Simulation summary

Calculations on the B_N defect in c-boron nitride (charge 0, spin 1, about Cs symmetry, nucleus: B with 4 B at 1.59 to 1.74 Å, part of the defect and with the most spin) with hybrid DFT (HSE06) (remark: the ground state is unsure) yield an e²qQ/h for ¹¹B of -3.79 MHz, a η_EFG of 0.10, a Voronoi spin population of the atom of 0.724 electrons, a local s-channel spin population (PAW-sphere projection) of 0.019 electrons and a p contribution to the site's PAW-sphere spin magnetisation of 0.542 electrons.

Calculations on the gas-phase insertion WOF4 + SiF2 → WO(SiF3)F3 with transition-state theory with Eckart tunneling on CCSD(T)//ωB97X-D3(BJ) (remark: the same calculation in ωB97M-V missed its lab check on rates; overstated, as the saddle lies below the reactants; may be far slower at low pressure; its basis overbinds saddles with such heavy atoms, so the barrier is probably too low) yield a log10(k_∞/cm³ molecule⁻¹ s⁻¹) at 100 °C of -14.0, a log10(k_∞/cm³ molecule⁻¹ s⁻¹) at 200 °C of -14.1, a log10(k_∞/cm³ molecule⁻¹ s⁻¹) at 300 °C of -14.1 and a log10(k_∞/cm³ molecule⁻¹ s⁻¹) at 400 °C of -14.1.

With DFT (r2SCAN), we obtain for an O atom (bonded to 1 In and 3 Zn; to 2 In and 2 Zn without the defect; 2.36 Å from the defect) at an O vacancy holding one H (charge -1; as H on metal; the missing O was bonded to 4 Zn; nearest metals Zn at 1.8 Å, Zn at 1.9 Å, Zn at 2.1 Å, Zn at 2.1 Å and Ga at 3.5 Å) in amorphous In-Ga-Zn oxide (In:Ga:Zn = 5:1:6) (remark: not checked against measurements; a learned potential made the glass; it may ionize in a larger cell; metals trap two of the electrons, and in HSE06 such forms are almost never as stable as charge +1; without the cell's charged background, about 0.2 eV higher per unit of positive charge; with the core hole its sign may differ) an O 1s binding energy shift in the initial-state approximation, relative to the O mean in the pristine film of 0.04 eV and an initial-state O 1s core-level binding energy shift relative to the same atom in the defect-free structure of 0.17 eV.

With TASK, we obtain for a Si vacancy with added 2 H near the interface of Si4O5N2 on Si(001) (3.4 Å into the Si from interface 1) (remark: one site in one model; the same calculation in HSE06 missed its lab check) a (0/-1) charge transition level above the Si VBM of 0.80 eV.

Calculations on the (Fᵢ + Cl_C) complex in 4H-silicon carbide (4H polytype, charge +1, spin 1/2, on the hexagonal site of C, about C1 symmetry, nucleus: C with 4 Si at 1.86 to 1.90 Å, 4.38 Å from the atom with the most spin) with hybrid DFT (HSE06) yield a ¹³C Fermi contact term a of 30.2 MHz, a dipolar ¹³C hyperfine coupling constant T (A∥ = a_iso + 2T) of 0.98 MHz, a Voronoi spin population of the atom of 0.013 electrons, a local s-channel spin population (PAW-sphere projection) of 0.004 electrons and a p contribution to the site's PAW-sphere spin magnetisation of 0.004 electrons.

Calculations on a Ga atom (with a share of the trapped electrons; neighbours O at 1.87, 1.90 and 1.91 Å; nearest metal Ga at 2.65 Å; 1.56 Å from the defect) at an O vacancy (charge 0; the missing O was bonded to 3 Ga; nearest metals Ga at 1.5 Å, Ga at 1.6 Å, Ga at 2.2 Å, Ga at 3.1 Å and Zn at 3.5 Å) in amorphous Ga-Zn oxide (Ga:Zn = 5:1) with HSE06 on r2SCAN geometries (remark: such values missed their lab check; a learned potential made the glass) yield a C_Q(⁷¹Ga) of -17.5 MHz and a quadrupolar asymmetry of 0.66.

Calculations on cleavage of hydrogen from surface-bound CNH, with CN and H both staying adsorbed, on Ni₂Al₃(101̄1) terminated by aluminum with rev-vdW-DF2 yield a d(N–H) at the transition state for the bond being cleaved of 1.52 Å, an imaginary frequency of the transition state (magnitude, rigid slab) of 1091 cm⁻¹, a q_Bader(ads) at the TS of -2.23 e and a ZPE difference between transition state and initial state of -0.17 eV.

With B3LYP-D4/C-PCM with 12 explicit outer waters, we obtain for the aqueous species VO(C₂H₅O₇P₂)(OH)(H₂O)₂²⁻ (octahedral, doublet, ligand bound by 2 phosphoryl O, protonated at alcohol O and phosphoryl O; ligand, in any protonation state: 1-hydroxyethane-1,1-diphosphonate) an average V–O(phosphoryl) bond length of 2.001 Å, a V–oxo bond length (avg.) of 1.615 Å, a mean V–O(hydroxido) bond length of 1.911 Å, a V–water bond distance (avg.) of 2.298 Å, a number of solute–H···OH₂ hydrogen bonds to the outer waters of 4 and a n_HB accepted from outer-shell waters of 12.

With r2SCAN ΔSCF on r2SCAN+rVV10 geometries, we obtain for a C atom (in C8H17CoN2; bonded to 2 N and C) of the adsorbed product of the step O-H* + Co(iPr-amd)2 → O-Co(iPr-amd)* + HiPr-amd (iPr-amd = N,N'-diisopropylacetamidinato) on α-cristobalite SiO2(101) with 4.9 single silanols per nm² (coverage 0.61 per nm²) (remark: its lab check passed, but had no case like this; the product may have lower forms; less sure, as electrons probably drifted into a level that the hole pulls down) a C 1s core-level binding energy (CLBE, from the surface's pre-adsorption vacuum level, aligned to one measured peak) of 291.97 eV.

Calculations on one O2 molecule on free-standing graphene with a divacancy whose 4 rim atoms are replaced by O with transition-state theory on rev-vdW-DF2 on r2SCAN+rVV10 geometries (remark: not checked against measurements; rough, by a factor of ten or more; no tunnelling) yield a log10 of the through-sheet barrier-crossing rate (s⁻¹ per pore, from the gas phase at 1 bar, 25 °C) of -60.3 and a log10 of the through-sheet barrier-crossing rate (s⁻¹ per pore, from the gas phase at 1 bar, 400 °C) of -24.4.

With LAK on r2SCAN geometries, we obtain for a Zn atom (bonded to 3 O and 1 H; to 4 O without the defect; 1.82 Å from the defect) at an O vacancy holding one H (charge +1; as H on metal; the missing O was bonded to 2 Ga and 1 Zn; nearest metals Zn at 1.9 Å, Ga at 2.0 Å, Ga at 2.4 Å, Zn at 3.2 Å and Ga at 3.3 Å) in amorphous GaZnO_x (Ga/Zn = 1/2) (remark: such values missed their lab check; a learned potential made the glass) a ⁶⁷Zn quadrupole coupling C_Q (eQV_zz/h) of -25.8 MHz.

With HISS, we obtain for a V_O carrying 2 extra H atoms near the amorphous Al₂O₃/orthorhombic Hf₀.₅Zr₀.₅O₂(100) interface (0.7 Å into the amorphous Al2O3 from interface 1) (remark: one site in one model; not checked against measurements) a total binding energy with respect to 2 isolated H atoms (positive = stable), with the charge state held at +1 of 3.96 eV, a total binding energy with respect to 2 isolated H atoms (positive = stable), with the charge state held at 0 of 6.28 eV and a binding energy (positive if bound) relative to 2 free H atoms (Fermi level at the CBM of orthorhombic Hf0.5Zr0.5O2) of 6.28 eV.

Calculations on polar o-Hf₀.₂₅Zr₀.₇₅O₂ with 6.25% of the cations replaced by Si (stress-free, one quasi-random Zr23Hf7Si2O64 cell, lowest unconstrained path found for polarization reversal in 32 formula units) with r2SCAN+rVV10 (remark: a more distorted form of the stress-free polar phase is lower) yield a V/N_cation at the transition state of 33.61 Å3 and a theoretical bandgap energy (at the transition state) of 4.42 eV.

With r2SCAN on HSE06 geometries, we obtain for Sc on Hf's site next to Ta on Hf's site in HfO2 in Pca21 (charge +1, spin 1/2, about C1 symmetry, nucleus: Sc with 7 O at 2.10 to 2.30 Å, part of the defect, 2.15 Å from the atom with the most spin) (remark: the electron may be partly the host's own) a Voronoi spin population of the atom of -0.013 electrons.

With r2SCAN on HSE06 geometries, we obtain for As on O's site in bixbyite In2O3 in Ia-3 (charge +2, spin 1/2, about C1 symmetry, nucleus: In with 6 O at 2.10 to 2.24 Å, 3.27 Å from the atom with the most spin) (remark: this charge is never the stable one; the isotropic part lacks core polarization) an isotropic part of the ¹¹⁵In hyperfine interaction of 29.1 MHz and a ¹¹⁵In anisotropic HF coupling A_aniso (A∥ = A_iso + 2A_aniso) of 2.30 MHz.

Calculations on the gas-phase dipolar dissociation e⁻ + Ru(CO)₃(PH₃) → Ru(CO)₂(PH₃)⁻ + CO⁺ + e⁻ with CCSD(T)//ωB97X-D3(BJ) (remark: not checked against measurements; some of this molecule's thresholds have a large triples correction) yield a thermodynamic threshold (T = 0 K) of 14.49 eV.

Calculations on (0001) cleavage of germanium telluride in No. 160 (polar rhombohedral structure) with DFT (r2SCAN) (remark: this method missed its lab check; may depend on the slab's thickness; leaves out plastic flow and lattice trapping) yield a lowest mode-I Griffith critical stress intensity K_G among all crack-front directions of 0.14 MPa m^0.5 and a maximum Griffith mode-I fracture toughness over crack-front directions of 0.143 MPa m^0.5.

With LAK on r2SCAN geometries, we obtain for a Ga atom (bonded to 5 O at 1.82 to 2.28 Å) in amorphous GaZnO_x (Ga/Zn = 1/1) (defect-free, quenched sample 3) (remark: such values missed their lab check; a learned potential made the glass) a C_Q(⁷¹Ga) of -29.6 MHz.

With transition-state theory with Eckart tunneling on PW6B95-D3(BJ)//ωB97X-D3(BJ), we obtain for the gas-phase reaction In(CH₃)Cl₂ + HCl → InCl₃ + CH₄ (remark: the same calculation in ωB97M-V missed its lab check on rates) a log10(k_∞/cm³ molecule⁻¹ s⁻¹) at 100 °C of -21.4, a log10(k_∞/cm³ molecule⁻¹ s⁻¹) at 200 °C of -19.8, a log10(k_∞/cm³ molecule⁻¹ s⁻¹) at 300 °C of -18.6 and a log10(k_∞/cm³ molecule⁻¹ s⁻¹) at 400 °C of -17.8.

Calculations on Nb in place of one Al atom 4.3 Å below the Al/Rh-terminated RhAl(110) surface with RPBE on rescaled rev-vdW-DF2 geometries (remark: the same calculation in rev-vdW-DF2 missed its lab check on pure metals) yield a substitutional formation energy E_form (Nb supplied by solid niobium, Al removed to solid aluminum) of 1.74 eV.

Calculations on the elementary step Ti(N(CH₃)₂)2(NH₃)Cl₂(ads) → Ti(N(CH₃)₂)2(NH₃)Cl(ads) + Cl(ads) on N/Ti-terminated TiN(100) with harmonic transition-state theory on rev-vdW-DF2 (remark: this method missed its lab check on barriers; a lower minimum than the products' lies just after the saddle) yield a common logarithm of the rate constant of the back reaction in s⁻¹ per site, at 300 °C and unit coverages of 11.3.

Calculations on an O atom (bonded to 3 Ga; 2.42 Å from the defect) (the lower in coupling of 2 such) at an O vacancy with two H 4.2 and 7.2 Å away (charge +2; as one H on metal and a hydroxyl; the missing O was bonded to 3 Ga; the metals nearest to the vacant site are Ga at 1.9 Å, Ga at 2.2 Å, Ga at 2.3 Å, Ga at 3.0 Å and Ga at 3.0 Å) in amorphous InGaO_x (In/Ga = 1/5) with DFT (r2SCAN) (remark: such values missed their lab check; a learned potential made the glass) yield a ¹⁷O quadrupole coupling C_Q (eQV_zz/h) of 5.45 MHz and a quadrupolar asymmetry of 0.57.

Calculations on a Zn atom (bonded to 4 O; 3.92 Å from the defect) at an O vacancy with one H 2.5 Å away (charge -1; as H on metal; the missing O was bonded to 1 Ga and 2 Zn; the metals nearest to the vacant site are Zn at 1.3 Å, Ga at 1.7 Å, Ga at 2.8 Å, Zn at 2.9 Å and Zn at 3.4 Å) in In-Ga-Zn oxide (amorphous, 1:3:6 metal atomic ratio) with DFT (r2SCAN) (remark: such values missed their lab check; a learned potential made the glass; metals trap two of the electrons, and in HSE06 such forms are almost never as stable as charge +1) yield a ⁶⁷Zn quadrupole coupling C_Q (eQV_zz/h) of -18.3 MHz and a quadrupolar asymmetry of 0.81.

Calculations on an In atom (bonded to 5 O; 2.62 Å from the defect) at interstitial H (charge +1; as a hydroxyl; nearest metals Zn at 2.4 Å, Zn at 2.4 Å, Zn at 2.6 Å, Zn at 2.6 Å and In at 2.6 Å) in amorphous In-Zn oxide (In:Zn = 1:3) with HSE06 on r2SCAN geometries (remark: such values missed their lab check, which had only other elements; a learned potential made the glass) yield a C_Q(¹¹⁵In) of 215 MHz.